Calculated properties

VW3 (Cmmm, no. 65), (010) facet, 6.7 Å film by WC → DOS near E_F (about ±0.2 eV) 1.023 states/eV per atom
Mg3Sn (P63/mmc), (0001) surface, 15.6 Å film by PBEsol (remark: doubtful) → DOS near E_F (about ±0.2 eV) 0.389 states/eV per atom